| Compound | Space group | Case | Functional | Remark | ΔP_min, lowest principal value of the transition-state elastic dipole tensor less the orientational average of the ground-state one (P > 0 for expansion) [eV] | Intermediate principal value of the saddle-point elastic dipole tensor relative to the orientation-averaged ground state (positive = expansive) [eV] | Largest eigenvalue of ΔP_ij = P_ij(saddle) − ⟨P_ij(ground state)⟩ averaged over orientations (positive for lattice expansion) [eV] |
|---|---|---|---|---|---|---|---|
| HfO₂ | No. 29 | interstitial B (Bᵢ) diffusion, path: the lowest for long-range travel along one line, charge -1 | DFT-HSE06 | a rival form or path lies close; not checked against measurements | -2.8 | 4.2 | 16.9 |